First-principles data

crystal & space group & functional & result \\
\hline
Ba4 Ge3 In1 & Pmm2 & r²SCAN & elastic constant C44 16.0 GPa; elastic constant C55 12.6 GPa; elastic constant C66 33.2 GPa \\
BaRhZn2Ge & P4/mmm & r²SCAN & absolute value of eQV_zz/h at the germanium nucleus 99.2 MHz; max. NQR freq. (Ge) 16.5 MHz \\